DFT results

- amorphous In-Ga-Zn oxide (In:Ga:Zn = 1:1:4), O atom (bonded to 2 In and 2 Zn at 1.97 to 2.34 Å), defect-free, quenched sample 4: r²SCAN (remark: such values missed their lab check; a learned potential made the glass; the sign means little, as η is near 1) ¹⁷O C_Q -2.48 MHz, EFG asymmetry parameter η 0.98
- zincite (ZnO), diffusion of Zn-site Al via Zn vacancies, path: the lowest for long-range travel within one plane, charge -1: GGA-PBEsol (remark: a rival form or path lies close; not checked against measurements) volume of migration, defined as +∂Em/∂p -5.0 Å3, ∂Em/∂ε_biax in the (001) plane, tensile strain positive 88 meV/%, smallest signed change in migration barrier per unit tensile strain over all orientations, uniaxial stress along [100] -11 meV/%, maximum strain derivative of the migration barrier over orientations, uniaxial stress along [100] (tensile strain positive) 78 meV/%
- adsorbed TiF₄ on a bare α-Al₂O₃ (0001) surface, molecular adsorbate, areal density 0.73 nm⁻²: r2SCAN+rVV10 (remark: partly dissociated, with a bond stretched by over 18%) E_def,surf 2.36 eV, adsorbate preparation energy 5.53 eV, E_int between the deformed adsorbate and surface -12.44 eV, Ec^nl contribution to E_ads -0.36 eV, zero-point energy change upon adsorption (ΔZPE) 0.07 eV, highest adsorbate harmonic frequency 762 1/cm
- non-crystalline In–Ga–Zn oxide with [In]:[Ga]:[Zn] = 2:1:1, O atom (bonded to 1 In, 1 Ga and 1 Zn; 2.95 Å from the defect) at interstitial H (charge -1; as a hydroxyl; nearest metals Zn at 2.5 Å, Zn at 2.6 Å, Ga at 2.7 Å, In at 2.8 Å and Ga at 3.0 Å): r²SCAN (remark: such values missed their lab check; a learned potential made the glass; the structure isn't a minimum in HSE06; metals trap two of the electrons, and in HSE06 such forms are almost never as stable as charge +1; includes a lasting rearrangement of the glass) ¹⁷O C_Q 3.99 MHz, EFG asymmetry parameter η 0.44
- Zr₅AgSb₃ (space group No. 193), at the r2SCAN equilibrium geometry: LAK resistivity–mean free path product for transport along a, constant-λ approximation 39.4 ×10⁻¹⁶ Ω m², ρ₀λ product along c (constant mean free path approximation) 15.5 ×10⁻¹⁶ Ω m², constant-mean-free-path ρλ (harmonic mean over the three principal axes) 26.1 ×10⁻¹⁶ Ω m²
- protonation of adsorbed acac by CH₃CH₂OH* to form Hacac* and CH₃CH₂O* on Mo(110), Hacac: acetylacetone (enol), acac: acetylacetonate: optB88-vdW//rev-vdW-DF2 (remark: not checked against measurements) reaction energy E_rxn, non-interacting separate adsorbates -0.27 eV
- LiAl (space group No. 227), vacancy on the Li sublattice: PBEsol + transition-state theory with r2SCAN vibrations (remark: the same calculation in r2SCAN missed its lab check on diffusion in compounds; the barrier is too low for transition-state theory) base-10 logarithm of the defect diffusivity in cm²/s at 300 °C -3.6
- ZrO2 (space group Pca21), Sb on Zr's site: r2SCAN with HSE06 band edges (remark: this method missed its lab check) maximum stable charge state, q_max 1 e, lowest value of q among the stable charge states -1 e
- reaction AlH2(Me-amd)* → AlH(Me-amd)* + H* on Al/Sc-terminated Al3Sc(111), Me-amd: N,N'-dimethylacetamidinate: harmonic transition-state theory on optB88-vdW//rev-vdW-DF2 (remark: the same calculation in rev-vdW-DF2 missed its lab check on barriers; no saddle, as the path falls straight to the products) log10 kb (s⁻¹ per site, unit coverages) at 300 °C 4.5, log10 of the reactive sticking probability at 300 °C 0.0
- Si0.5Ge0.5(100), with OH on each dimer's Si and H on its Ge, on alternate sides of the row, band of the Si-O stretch of OH bonded to Si (mixed with the bend of OH bonded to Si; motion of the slab's own bonds; the lower in wavenumber of 2 such; 4 modes per cell), in-plane cell area of 1.2 nm²: rev-vdW-DF2 (remark: not checked against measurements; one random arrangement of the alloy) IR intensity per cell from the dynamic dipole normal to the surface 260 km/mol
- gaseous Sn(iPr)(NMe2)2, name: bis(dimethylamido)(isopropyl)tin: binary-encounter-Bethe (BEB) theory on Hartree-Fock orbitals with an ωB97M-V threshold (remark: not checked against measurements) k_ion (Maxwellian electrons, kBT = 2 eV) 1.2e-15 m³/s, k_ion (Maxwellian electrons, kBT = 3 eV) 7.2e-15 m³/s, k_ion (Maxwellian electrons, kBT = 5 eV) 4e-14 m³/s, k_ion (Maxwellian electrons, kBT = 10 eV) 2e-13 m³/s
- the reaction SiCl* + H* → HCl* + Si* on Cu(111): RPBE//rev-vdW-DF2 (remark: not checked against measurements) reaction energy E_rxn, non-interacting separate adsorbates 1.36 eV